DFT results

| compound | functional | mean phonon frequency (Zr) [cm-1] | mean phonon frequency (Ru) [cm-1] | mean phonon frequency (Te) [cm-1] |
|---|---|---|---|---|
| half-Heusler RuZrTe | r2SCAN | 181 | 174 | 149 |